Within r²SCAN, Sr3SbO6 (R-3) is found to have a Fermi-level DOS projected onto Sr 4d orbitals (per eV per Sr atom) of 0.070, a Fermi-level DOS projected onto Sb 5s orbitals (per eV per Sb atom) of 0.001, a Fermi-level DOS projected onto Sb 5p orbitals (per eV per Sb atom) of 0.002 and a Fermi-level DOS projected onto O 2p orbitals (per eV per O atom) of 1.13.
SnRu2La2 (C2/c) was studied in r²SCAN, where its Fermi-level DOS projected onto La 5d orbitals (per eV per La atom) equals 0.28, its Fermi-level DOS projected onto La 4f orbitals (per eV per La atom) equals 0.034, its Fermi-level DOS projected onto Ru 4d orbitals (per eV per Ru atom) equals 0.32, its Fermi-level DOS projected onto Sn 5s orbitals (per eV per Sn atom) equals 0.018 and its Fermi-level DOS projected onto Sn 5p orbitals (per eV per Sn atom) equals 0.21.
Sn2Cu2Ba (P4/nmm) was studied in r²SCAN, where its Fermi-level DOS projected onto Ba 5d orbitals (per eV per Ba atom) equals 0.49, its Fermi-level DOS projected onto Cu 3d orbitals (per eV per Cu atom) equals 0.13, its Fermi-level DOS projected onto Sn 5s orbitals (per eV per Sn atom) equals 0.059 and its Fermi-level DOS projected onto Sn 5p orbitals (per eV per Sn atom) equals 0.56.
CaAu2Sn2 (P4/nmm) was studied in r²SCAN, where its Fermi-level DOS projected onto Ca 3d orbitals (per eV per Ca atom) equals 0.25, its Fermi-level DOS projected onto Au 5d orbitals (per eV per Au atom) equals 0.091, its Fermi-level DOS projected onto Sn 5s orbitals (per eV per Sn atom) equals 0.060 and its Fermi-level DOS projected onto Sn 5p orbitals (per eV per Sn atom) equals 0.44.
Na2AsS2 (C2/m) was studied in r²SCAN, where its Fermi-level DOS projected onto As 4s orbitals (per eV per As atom) equals 0.023, its Fermi-level DOS projected onto As 4p orbitals (per eV per As atom) equals 0.19 and its Fermi-level DOS projected onto S 3p orbitals (per eV per S atom) equals 0.016.
Within r²SCAN, Ir2Te3 (R-3c) is found to have a Fermi-level DOS projected onto Ir 5d orbitals (per eV per Ir atom) of 0.075, a Fermi-level DOS projected onto Te 5s orbitals (per eV per Te atom) of 0.012 and a Fermi-level DOS projected onto Te 5p orbitals (per eV per Te atom) of 0.023.
Al2Sr2Ge3 (C2/m) was studied in r²SCAN, where its Fermi-level DOS projected onto Sr 4d orbitals (per eV per Sr atom) equals 0.22, its Fermi-level DOS projected onto Al 3p orbitals (per eV per Al atom) equals 0.082, its Fermi-level DOS projected onto Ge 4s orbitals (per eV per Ge atom) equals 0.009 and its Fermi-level DOS projected onto Ge 4p orbitals (per eV per Ge atom) equals 0.54.
Within r²SCAN, Zn2Pd4Ba3 (C2/m) is found to have a Fermi-level DOS projected onto Ba 5d orbitals (per eV per Ba atom) of 0.65, a Fermi-level DOS projected onto Pd 4d orbitals (per eV per Pd atom) of 0.18 and a Fermi-level DOS projected onto Zn 3d orbitals (per eV per Zn atom) of 0.010.
ordered Sn3AsSe1.5S0.5 (C2/m) was studied in r2SCAN+rVV10, where its Fermi-level DOS projected onto Sn 5s orbitals (per eV per Sn atom) equals 0.18, its Fermi-level DOS projected onto Sn 5p orbitals (per eV per Sn atom) equals 0.19, its Fermi-level DOS projected onto As 4s orbitals (per eV per As atom) equals 0.024, its Fermi-level DOS projected onto As 4p orbitals (per eV per As atom) equals 0.48, its Fermi-level DOS projected onto Se 4p orbitals (per eV per Se atom) equals 0.34 and its Fermi-level DOS projected onto S 3p orbitals (per eV per S atom) equals 0.15.
Zn3Cr4V2C3 (C2/c) was studied in r²SCAN, where its Fermi-level DOS projected onto V 3d orbitals (per eV per V atom) equals 0.94, its Fermi-level DOS projected onto Cr 3d orbitals (per eV per Cr atom) equals 0.94, its Fermi-level DOS projected onto Zn 3d orbitals (per eV per Zn atom) equals 0.016 and its Fermi-level DOS projected onto C 2p orbitals (per eV per C atom) equals 0.073.
Pd4Sm4Si3 (C2/c) was studied in r²SCAN, where its Fermi-level DOS projected onto Sm 5d orbitals (per eV per Sm atom) equals 0.76, its Fermi-level DOS projected onto Pd 4d orbitals (per eV per Pd atom) equals 0.18 and its Fermi-level DOS projected onto Si 3p orbitals (per eV per Si atom) equals 0.33.
Within r2SCAN+rVV10, BiSnLa4Te2 (P2/m) is found to have a Fermi-level DOS projected onto La 5d orbitals (per eV per La atom) of 0.44, a Fermi-level DOS projected onto La 4f orbitals (per eV per La atom) of 0.072, a Fermi-level DOS projected onto Sn 5s orbitals (per eV per Sn atom) of 0.001, a Fermi-level DOS projected onto Sn 5p orbitals (per eV per Sn atom) of 0.12, a Fermi-level DOS projected onto Bi 6s orbitals (per eV per Bi atom) of 0.001 and a Fermi-level DOS projected onto Bi 6p orbitals (per eV per Bi atom) of 0.069.
Within r²SCAN, CdNi (Fd-3m) is found to have a Fermi-level DOS projected onto Ni 3d orbitals (per eV per Ni atom) of 0.80 and a Fermi-level DOS projected onto Cd 4d orbitals (per eV per Cd atom) of 0.007.
AlY4Sb (F-43m) was studied in r²SCAN, where its Fermi-level DOS projected onto Y 4d orbitals (per eV per Y atom) equals 0.56, its Fermi-level DOS projected onto Al 3p orbitals (per eV per Al atom) equals 0.26, its Fermi-level DOS projected onto Sb 5s orbitals (per eV per Sb atom) equals 0.005 and its Fermi-level DOS projected onto Sb 5p orbitals (per eV per Sb atom) equals 0.054.
Within r²SCAN, Ir2CrMg (P4/mmm) is found to have a Fermi-level DOS projected onto Cr 3d orbitals (per eV per Cr atom) of 0.36 and a Fermi-level DOS projected onto Ir 5d orbitals (per eV per Ir atom) of 0.24.
NbScC (Pmmn) was studied in r²SCAN, where its Fermi-level DOS projected onto Sc 3d orbitals (per eV per Sc atom) equals 0.30, its Fermi-level DOS projected onto Nb 4d orbitals (per eV per Nb atom) equals 0.49 and its Fermi-level DOS projected onto C 2p orbitals (per eV per C atom) equals 0.069.
Within r²SCAN, Bi2Ti4N (I4/mmm) is found to have a Fermi-level DOS projected onto Ti 3d orbitals (per eV per Ti atom) of 0.71, a Fermi-level DOS projected onto Bi 6s orbitals (per eV per Bi atom) of 0.019, a Fermi-level DOS projected onto Bi 6p orbitals (per eV per Bi atom) of 0.26 and a Fermi-level DOS projected onto N 2p orbitals (per eV per N atom) of 0.084.
La5Ge2P2 (Cmce) was studied in r2SCAN+rVV10, where its Fermi-level DOS projected onto La 5d orbitals (per eV per La atom) equals 1.17, its Fermi-level DOS projected onto La 4f orbitals (per eV per La atom) equals 0.092, its Fermi-level DOS projected onto Ge 4s orbitals (per eV per Ge atom) equals 0.011, its Fermi-level DOS projected onto Ge 4p orbitals (per eV per Ge atom) equals 0.20 and its Fermi-level DOS projected onto P 3p orbitals (per eV per P atom) equals 0.078.
Within r2SCAN+rVV10, PdSe2 (R-3m) is found to have a Fermi-level DOS projected onto Pd 4d orbitals (per eV per Pd atom) of 0.14 and a Fermi-level DOS projected onto Se 4p orbitals (per eV per Se atom) of 0.24.
Within r2SCAN+rVV10, PtTeS (P3m1) is found to have a Fermi-level DOS projected onto Pt 5d orbitals (per eV per Pt atom) of 0.20, a Fermi-level DOS projected onto Te 5s orbitals (per eV per Te atom) of 0.015, a Fermi-level DOS projected onto Te 5p orbitals (per eV per Te atom) of 0.26 and a Fermi-level DOS projected onto S 3p orbitals (per eV per S atom) of 0.14.
Bi6Sn2Sr5 (Pbam) was studied in r2SCAN+rVV10, where its Fermi-level DOS projected onto Sr 4d orbitals (per eV per Sr atom) equals 0.013, its Fermi-level DOS projected onto Sn 5s orbitals (per eV per Sn atom) equals 0.008, its Fermi-level DOS projected onto Sn 5p orbitals (per eV per Sn atom) equals 0.007, its Fermi-level DOS projected onto Bi 6s orbitals (per eV per Bi atom) equals 0.001 and its Fermi-level DOS projected onto Bi 6p orbitals (per eV per Bi atom) equals 0.062.
Ti3NiS6 (P-31c) was studied in r²SCAN, where its Fermi-level DOS projected onto Ni 3d orbitals (per eV per Ni atom) equals 0.77, its Fermi-level DOS projected onto Ti 3d orbitals (per eV per Ti atom) equals 0.86 and its Fermi-level DOS projected onto S 3p orbitals (per eV per S atom) equals 0.10.
Within r2SCAN+rVV10, SnIrCa (P4/nmm) is found to have a Fermi-level DOS projected onto Ca 3d orbitals (per eV per Ca atom) of 0.44, a Fermi-level DOS projected onto Ir 5d orbitals (per eV per Ir atom) of 0.34, a Fermi-level DOS projected onto Sn 5s orbitals (per eV per Sn atom) of 0.017 and a Fermi-level DOS projected onto Sn 5p orbitals (per eV per Sn atom) of 0.38.
Within r²SCAN, Au3Ba6F (Cmc21) is found to have a Fermi-level DOS projected onto Ba 5d orbitals (per eV per Ba atom) of 1.16, a Fermi-level DOS projected onto Au 5d orbitals (per eV per Au atom) of 0.044 and a Fermi-level DOS projected onto F 2p orbitals (per eV per F atom) of 0.029.